Mg3ZnSeSTe2 (#25), (1+1) SL by HSE06 hybrid DFT -> m_e* 0.22 mₑ
BaAuGa (Pnma) by r²SCAN+SOC -> D(E) averaged from about 0.4 eV below to about 0.4 eV above E_F 0.475 states/eV per atom
Ti2GaC (#160) by PBEsol+DMFT -> maximum PM-phase persistent d-shell moment 0.075 μ_B, maximum equal-time d-shell moment 1.562 μ_B, quasi-particle mass in units of the bare band mass 1.099
Pb3SnSe2Te2 (#8) by MACE-MPA-0 (machine-learned potential) -> volume 32.3 Å³ per atom
Hf2CTe (#160) by MACE-MPA-0 (machine-learned potential) -> second-order elastic constant C44 89.42 GPa, maximum phonon frequency at Γ (simulation cell) 396.2 cm-1, Poisson's ratio from the Hill-averaged bulk and shear moduli 0.269, longitudinal wave speed c_L in a polycrystal 4.740 km/s, v_t (polycrystal) 2.663 km/s, elastic Debye temperature θ_D 341.1 K
Ag2InGaO4 (#10), (1+1) SL by r2SCAN meta-GGA -> calculated bandgap energy 0.76 eV
2H-chromium disulfide (#194) by PBEsol+DMFT -> maximum PM-phase persistent d-shell moment 0.098 μ_B, maximum equal-time d-shell moment 1.922 μ_B
Pt2Al (#139) by DFT (PBEsol) -> D(E) averaged from about 0.4 eV below to about 0.4 eV above E_F 0.349 states/eV per atom, G_H 70.40 GPa, modulus of elasticity (Hill average) 191.5 GPa, second-order elastic constant C11 358.1 GPa, second-order elastic constant C12 125.2 GPa, second-order elastic constant C13 201.1 GPa